Task: estimate the DFT (PBEsol) result for a neutral vacant Pd site (next to 5 Pd, 8 Sc and 1 Zn) in Sc4Pd3Zn [No. 123] (pure-element reservoirs, 32-atom supercell).
Answer: formation enthalpy 2.43 eV

Q: What does r2SCAN meta-GGA give for NaRaIrH6 [F-43m]?
A: The E_f is -0.58 eV per atom.

Q: What does HSE06 hybrid DFT give for a neutral H interstitial defect in Nb6Mo5Mn [No. 71] (pure-element reservoirs, 24-atom supercell) (remark: doubtful: it includes the strain energy of another functional's geometry)?
A: The formation enthalpy is -0.41 eV.

Task: estimate the HSE06 hybrid DFT result for the (100) surface of AgCuIn2Te4 [I-42m] (6.3 Å film).
Answer: computed band-gap energy 1.26 eV

Q: What does HSE06 hybrid DFT give for the (100) surface of BaLaNO [Pca21] (7.4 Å film)?
A: The nearest-neighbor distance averaged over all atoms is 2.323 Å, the slab thickness between the outermost nuclei is 5.016 Å and the separation of the closest pair of atoms is 2.161 Å.

Task: estimate the DFT (PBEsol) result for Ga substituting for Al (site 4 of 4) in ScHf2Al9 [P4/mmm] (1 in 36).
Answer: N(E) within ~0.4 eV of E_F 0.369 states/eV per atom

Task: estimate the rVV10 result for Bi on the Se site in Zr3Se2Te4 [No. 164] (1 out of 8).
Answer: ΔE_sub 2.27 eV

Q: What does r2SCAN+SOC give for AuAgIn [No. 107]?
A: The N(E) within ~0.2 eV of E_F is 0.284 states/eV per atom and the average v_F is 11.86 10⁵ m/s.

Q: What does PET-OMat-S (machine-learned potential) give for Au3Ag2 [No. 139] (remark: without LO-TO splitting)?
A: The highest-frequency Γ mode without LO–TO splitting is 145 cm-1.

Q: What does HSE06 hybrid DFT give for Al substituting for Ga (4-fold site) in YRh2Ga2 [Cmme] (1 in 12)?
A: The N(E) within ~0.4 eV of E_F is 0.391 states/eV per atom.

Q: What does r2SCAN meta-GGA give for ordered ScInTe0.5Se1.5 [No. 160]?
A: The average volume per atom is 27.4 A^3/atom.

Q: What does PET-OMAD-S (machine-learned potential) give for a neutral Si-on-Ni antisite in MnP-type NiSi [Pnma] (32-atom cell, Si-rich)?
A: The formation enthalpy is 1.20 eV.

Q: What does SevenNet-0 (machine-learned potential) give for a neutral vacant Ni site in MgScNi4 [No. 216] (pure-element reservoirs, 24-atom supercell)?
A: The formation enthalpy is 1.40 eV.

Task: estimate the DFT (PBEsol) result for the (11-20) surface of Fe2CoNi [No. 160] (3.7 Å thick film).
Answer: N(E) within ~0.2 eV of E_F 1.281 states/eV per atom, degree of spin polarisation around E_F -70.97 % and largest atomic spin magnetic moment 2.877 μ_B

Task: estimate the DFT (PBEsol) result for the (010) surface of HfTi3Si4 [Pmc21] (10.1 Å film).
Answer: N(E) within ~0.2 eV of E_F 0.760 states/eV per atom

Q: What does r2SCAN meta-GGA give for Bi on the Se site in Sr2Mn2OSe2F2 [No. 139] (1 out of 8)?
A: The lattice constant a is 4.137 Å, the unit-cell parameter c is 19.23 Å, the ⟨d⟩ from the doped site to its 4 NNs is 2.863 Å and the relative change in volume per atom is 1.728 %.